- gas-phase dissociative ionization e⁻ + CoCp(PF3) → Co(PF3) + Cp⁺ + 2 e⁻: ωB97M-V//ωB97X-D3(BJ) (remark: not checked against measurements; spin-contaminated) reaction threshold energy from thermochemistry at 0 K 12.32 eV
- gas-phase dissociative electron attachment e⁻ + SnH3(hmds) → SnH2(hmds)⁻ + H, hmds: bis(trimethylsilyl)amido: ωB97M-V//ωB97X-D3(BJ) (remark: not checked against measurements) reaction threshold energy from thermochemistry at 0 K 0.81 eV
- gas-phase dissociative ionization e⁻ + SiMe2F(NHSiMe3) → SiMe2F + NHSiMe3⁺ (rearranged) + 2 e⁻: CCSD(T)//ωB97X-D3(BJ) (remark: not checked against measurements) reaction threshold energy from thermochemistry at 0 K 10.89 eV
- the gas-phase ion-pair formation e⁻ + Hf(NMe2)3(O2CH) → Hf(NMe2)2(O2CH)⁺ + NMe2⁻ + e⁻: r²SCAN-D4//ωB97X-D3(BJ) (remark: not checked against measurements) reaction threshold energy from thermochemistry at 0 K 8.68 eV
- gas-phase dissociative ionization e⁻ + AlMe2(iPr-amd) → AlMe2 + iPr-amd⁺ (rearranged) + 2 e⁻, iPr-amd: N,N'-diisopropylacetamidinato: r²SCAN-D4//ωB97X-D3(BJ) (remark: not checked against measurements) reaction threshold energy from thermochemistry at 0 K 10.68 eV
- the gas-phase dissociative ionization e⁻ + CoCp(CO)(NMe3) → Co(CO)(NMe3) + Cp⁺ + 2 e⁻: PBE0-D3(BJ)//ωB97X-D3(BJ) (remark: not checked against measurements; a ground state's spin is unsure) reaction threshold energy from thermochemistry at 0 K 11.14 eV
- gas-phase ion-pair formation e⁻ + WCl5(NHtBu) → WCl4(NHtBu)⁺ + Cl⁻ + e⁻: B2GP-PLYP-D3(BJ)//ωB97X-D3(BJ) (remark: not checked against measurements) reaction threshold energy from thermochemistry at 0 K 6.38 eV
- the gas-phase dissociative ionization e⁻ + CoI(CO)3 → Co(CO)3 + I⁺ + 2 e⁻: CCSD(T)//ωB97X-D3(BJ) (remark: not checked against measurements; some of this molecule's thresholds have a large triples correction; includes a large, rough spin-orbit shift; a ground state's spin is unsure; spin-contaminated) reaction threshold energy from thermochemistry at 0 K 12.63 eV